{"compound": "amorphous SiO2 with 4.1 OH per nm²", "system": "reaction O-H* + Ru(EtCp)2 → O-Ru(EtCp)* + EtCpH (Ru(EtCp)2 = bis(ethylcyclopentadienyl)ruthenium) at a full inhibitor layer of pivalic acid (bound by tBuCOOH + OH* → C5H9O2* + H2O; 2.8 per nm²), 1.45 nm² cell, gas at 10 Pa", "method": "transition-state theory on optB88-vdW//r2SCAN+rVV10", "remark": "not checked against measurements; one patch of a glass that a learned potential made; the slab has a lower form; with estimated vibrations", "log10(net TOF / s⁻¹) at 150 °C, without competing reactions": -30.3, "log10(net TOF / s⁻¹) at 250 °C, without competing reactions": -25.2, "log10(net TOF / s⁻¹) at 350 °C, without competing reactions": -21.6}